Simulation summary

CrMn2Si [P4/mmm], neutral Cr-on-Mn antisite, 32-atom cell
functional: DFT-r2SCAN
remark: doubtful: a missing or small moment may come from starting with too little spin, or none
N(E) within ~0.4 eV of E_F: 0.625 states/eV per atom